DFT results

With DFT-HSE06, we obtain for the point defect Cᵢ in 4H-silicon carbide (4H polytype, charge -1, spin 1/2, about Cs symmetry, nucleus: C with 4 Si at 1.82 to 1.92 Å, 3.7 Å from the atom with the most spin, mean of 2 alike) an isotropic ¹³C hyperfine coupling a of 10.4 MHz, an axial ¹³C hyperfine coupling b (A∥ = a + 2b) of 1.98 MHz, a net spin on the atom (in its Voronoi cell) of 0.018 electrons, a net s spin on the atom (in its PAW sphere) of 0.002 electrons and a net p spin on the atom (in its PAW sphere) of 0.008 electrons.